Simulation summary

Formula  Case  Theory  Remark  Initial-state Ga 1s binding-energy shift (relative to its element's mean in the defect-free film) [eV]  Initial-state Ga 1s binding-energy shift (relative to the same atom without the defect) [eV]
amorphous InGaZnO$_4$  Ga atom (with a share of the trapped electrons; neighbours O at 1.83, 1.89 and 1.91 Å; nearest metal In at 2.66 Å; 1.68 Å from the defect) at an O vacancy (charge 0; the missing O was bonded to 1 In, 1 Ga and 1 Zn; nearest metals In at 1.6 Å, Ga at 1.7 Å, Zn at 2.2 Å, Zn at 3.0 Å and Ga at 3.6 Å)  r2SCAN  not checked against measurements; a learned potential made the glass; with the core hole its sign may differ  0.53  0.44